Task: estimate the RPBE//rev-vdW-DF2 result for the bond scission of adsorbed BH2Br that gives BHBr* and H* on molybdenum (111) (remark: only an estimate, as no saddle converged; a reactant or product has no intact minimum).
Answer: transition-state energy referenced to the vapour-phase reactant -1.69 eV